Computed values

[hybrid DFT (HSE06)] (110) VPtGa surface (space group I4mm), film thickness 9.8 Å: workfunction = 4.39 eV
[hybrid DFT (HSE06)] (010) Y2Ni2Ga surface (space group Immm), film thickness 13.2 Å: workfunction = 3.45 eV